DFT results

Task: estimate the HSE06 result for a La₄Cu₃MoO₁₂(011) slab (P2₁/m, No. 11) (outermost layer O, subsurface 2 O and La₂MoO, from the bulk band edges).
Answer: ionization potential 7.04 eV

Q: What does HSE06 give for a CdGaSbS(011̄8) slab (R3m, No. 160) (outermost layer CdS, subsurface GaSb, from the bulk band edges)?
A: The ionization potential is 5.16 eV.

Q: What does r2SCAN give for a Sr₃GaN₃(0001) slab (P6₃/m, No. 176) (outermost layer Sr₃GaN₃, subsurface Sr₃GaN₃, from the bulk band edges)?
A: The ionization potential is 3.63 eV.

Task: estimate the r2SCAN+rVV10 result for a rock-salt sodium bromide(110) slab (outermost layer a half layer of NaBr, subsurface NaBr, from the bulk band edges).
Answer: ionization potential 6.61 eV

Task: estimate the r2SCAN+rVV10 result for the (001) surface of InSbS3 (Pnma) (ending in S over Sb, from the bulk band edges).
Answer: ionization potential 6.23 eV

Q: What does r2SCAN give for a SrGe₂B₂O₈(101) slab (Pnma, No. 62) (outermost layer 2 O, subsurface Sr, from the bulk band edges)?
A: The ionization potential is 7.09 eV.

Q: What does r2SCAN+rVV10 give for a Ba₂MgAl₂As₄(001) slab (C2/m, No. 12) (outermost layer Ba, subsurface As, from the bulk band edges) (remark: The ionisation energy lies outside the usual range, so it may be wrong)?
A: The ionization potential is 1.47 eV.

Q: What does HSE06 give for a Bi₂GeO₅(310) slab (Cmc2₁, No. 36) (outermost layer O, subsurface O, from the bulk band edges)?
A: The ionization potential is 7.30 eV.

Q: What does r2SCAN give for a Cu₅O₂(AsO₄)₂(001) slab (P1̄, No. 2) (outermost layer Cu, subsurface O, from the bulk band edges)?
A: The ionization potential is 6.24 eV.

Q: What does HSE06 give for a Ba₂ZnSbP(101̄) slab (P2₁/m, No. 11) (outermost layer Sb, subsurface Ba, from the bulk band edges)?
A: The ionization potential is 3.31 eV.

Task: estimate the HSE06 result for a Sr₄SnSe₅(110) slab (I4, No. 79) (outermost layer SnSe, subsurface SrSe, from the bulk band edges).
Answer: ionization potential 5.44 eV

Q: What does HSE06 give for a stannite copper cadmium germanium sulfide(103) slab (outermost layer Cu, subsurface S, from the bulk band edges)?
A: The ionization potential is 5.81 eV.